Computed values

GGA-PBEsol predicts that NbP4 (#15) has a mean distance from the Nb site to its 6 nearest neighbours of 2.490 Å.

r²SCAN gives lithium hexafluoroniobate (LiNbF6) (#12) a mean distance from the Nb site to its 6 nearest neighbours of 1.904 Å.